Within r²SCAN, an O atom (bonded to 1 Ga and 2 Zn; 3.11 Å from the defect) at an O vacancy holding one H (charge +1; as H on metal; the missing O was bonded to 1 In and 2 Zn; nearest metals Zn at 1.5 Å, Zn at 1.6 Å, In at 2.5 Å, Ga at 2.9 Å and Zn at 3.4 Å) in low-density a-InGaZnO4 (ρ = 5.53 g/cm³) (remark: such values missed their lab check; a learned potential made the glass) is found to have a ¹⁷O quadrupolar coupling constant C_Q of 4.53 MHz and an electric-field-gradient (EFG) asymmetry η of 0.58.